Simulation summary

defect complex in monoclinic HfO2 formed by adding 1 Al and removing 1 Hf and 2 O (q = +1, structure 613417) by our DFT code (PBEsol) => energy relative to the starting structure -0.25 eV
Ni4B3 (Pnma) by r²SCAN => density 7.72 g/cc, E_compound − E_competing phases -19 meV atom⁻¹, cohesive energy (E_coh) 5.57 eV/atom, N(EF) 0.40 per eV per atom [experiment: density = 7.55 g/cm³ (o-Ni4B3, orthorhombic)]
Ac3Au2Si2 (#71), compare: mixture by PBEsol => PBEsol band gap 0.00 eV
TiN gate/9 ML AlN barrier/GaN channel stack (strain −2.4%, In in channel plane 3) by PBEsol (remark: planes in order from the GaN) => sheet carrier concentration 19.1 10¹²/cm², mean energy barrier height 1.94 eV, minimum nitride-plane buckling 0.60 angstrom, two-dimensional electron gas (2DEG) depth 5.76 angstrom, subband spacing 1.18 eV
Mg2Zr5C4N2 (P-3m1) by r²SCAN => net magnetization 0.00 μB/atom
LaYRu3Ir (#164) by PBE => net magnetization 0.00 μB/atom
EuRu2P2 (I4/mmm) by r²SCAN => net magnetization 1.37 μB/atom
CuXeI (#14) by r2SCAN+D4 => ΔEf -0.14 eV/atom
La3SbS3 (#9) by r²SCAN => E_compound − E_competing phases 60 meV atom⁻¹
crystal of GaP with zinc doping of 10^19.6 per cm³, thermally annealed at 500 °C following 1000 °C growth at anion share 0.2 under hydrogen at 10^−2 bar by VASP (PBEsol with hybrid band edges) => base-10 logarithm of the hole concentration per cm³ 19.20, base-10 logarithm of the compensating charge per cubic centimeter 18.97, supersaturation in energy terms 0.0364 eV
CdAl2PoTe3 (P3m1) by HSE06+D3 => theoretical min. direct gap 0.56 eV, density 5.86 g/cc, E_compound − E_competing phases 113 meV atom⁻¹
PbPtS2 (Cmc21) by r²SCAN => V/N 25.1 Å^3/atom
Ti2W4Al2C5 (#160) by r²SCAN => density 10.41 g/cc, cohesive energy (E_coh) 7.07 eV/atom, N(EF) 0.16 per eV per atom
Cs2AgSbBr6 double perovskite (#225) by r2SCAN+rVV10 => theoretical bandgap energy 1.04 eV [experiment: band gap = 1.64 eV (double perovskite, indirect)]
half-Heusler HfCoSb (#216) by HSE06 => theoretical min. direct gap 2.53 eV
+1.5%-strained Si with one Ga atom knocked off its site by PBEsol with the dimer method => barrier height for the return path 1.07 eV
NdRu2P2(001) (#139) by RPBE => RPBE-calculated hydrogen adsorption energy ΔE_H* -0.43 eV, CH3 adsorption energy using the revised PBE functional of Hammer, Hansen and Nørskov 0.33 eV, RPBE adsorption energy of H relative to that of CH3 -0.77 eV
NaLuO2 (#5) by r²SCAN => static dielectric constant for point-charge screening 15.5
Tm3Ni2In4 (P-3m1) by r²SCAN => ΔEf -0.50 eV/atom
hexagonal LaCl3 (P63/m), face: (0 0 1) by a learned potential, on slabs that it relaxed and DFT didn't => area-weighted surface energy of the Wulff shape (MLIP-relaxed slabs, no DFT relaxation) 0.33 J m-2, percentage area of the dominant form in the equilibrium habit, from slabs optimised with a machine-learned interatomic potential and not DFT 59 %, flatness of the equilibrium crystal shape from slabs relaxed with a machine-learning potential rather than DFT 1, equilibrium morphology elongation (slabs optimised with an ML potential, not with DFT) 1.56, equilibrium morphology sphericity (slabs optimised by ML potential, not by DFT) 0.91, proportion of the equilibrium habit covered by {001} faces, based on MLP-relaxed slabs without DFT re-relaxation 0.0 %
NiCu2Zn(001) (#123), non-spin-polarized by PBE => surface energy per unit area 1.54 J m-2
double perovskite Ca2MgWO6 by DD-r2SCANH with spin-orbit coupling => theoretical bandgap energy 5.79 eV
La2RuPdGe2 (#59), non-spin-polarized by r2SCAN+rVV10 => V/N 22.2 Å^3/atom
elpasolite Cs2NaYBr6 by r²SCAN => net magnetization 0.00 μB/atom
NV⁻ in diamond with cap Ge by our DFT code (PBE, 216 sites) => zero-field splitting parameter D 2069 MHz, isotropic ¹³C HFCC at C1 124 MHz
Zn4In3Al5Se16 (#81) by r2SCAN+rVV10 => V/N 25.0 Å^3/atom
TlBi2ReO8(001) (#12) by r²SCAN => VBM depth below vacuum (semi-local functional) 7.85 eV, electron affinity at the semilocal level 5.39 eV
CuGaCl4 (#112), gap: HSE06, wavelength: 193, thickness: 500 by r2SCAN with independent particles and HSE06's gap, where absorption reaches 1 per μm => absorption onset (α = 1 μm⁻¹) 4.45 eV
monazite-type BiPO4 (P21/c) by r²SCAN => density 6.79 g/cc, E_compound − E_competing phases -88 meV atom⁻¹, cohesive energy (E_coh) 4.93 eV/atom [experiment: BiPO4 (P21/m): density = 6.323 g/cm³]
ZrNbGe (Pnma) by r²SCAN => ΔEf -0.76 eV/atom
ThNCl(001) (#129) by r2SCAN+rVV10 => ionisation energy 6.01 eV
La2Ga3 (#63) by PBEsol => V/N 24.6 Å^3/atom